Simulation summary

An O atom (bonded to 1 In and 3 Zn; 3.17 Å from the defect) at an O vacancy holding one H (charge -1; as H on metal; the missing O was bonded to 2 Ga and 1 Zn; nearest metals Ga at 2.0 Å, Ga at 2.2 Å, In at 2.6 Å, Zn at 2.6 Å and Ga at 3.3 Å) in reduced-density amorphous InGaZnO4 (ρ = 5.24 g cm⁻³) was studied in r²SCAN (remark: not checked against measurements; a learned potential made the glass; it may ionize in a larger cell; metals trap two of the electrons, and in HSE06 such forms are almost never as stable as charge +1; without the cell's charged background, about 0.2 eV higher per unit of positive charge; with the core hole its sign may differ), where its O 1s binding energy shift in the initial-state approximation, relative to the O mean in the pristine film equals 0.38 eV and its initial-state oxygen 1s core-electron binding energy minus that of the same atom without the defect equals -0.14 eV.